Computed values

rocksalt magnesium monoxide, nearest-neighbor Va$_{\mathrm{Mg}}$–Al$_{\mathrm{Mg}}$ pair, charge +1, spin 1, about C2v symmetry, nucleus: Mg with 6 O at 2.01 to 2.23 Å, 2.23 Å from the atom with the most spin, mean of 2 alike; PBEsol on HSE06 geometries (remark: the isotropic part lacks core polarization); isotropic hyperfine constant a(²⁵Mg) 1.40 MHz; anisotropic ²⁵Mg hyperfine coupling constant b (A∥ = a + 2b) -0.26 MHz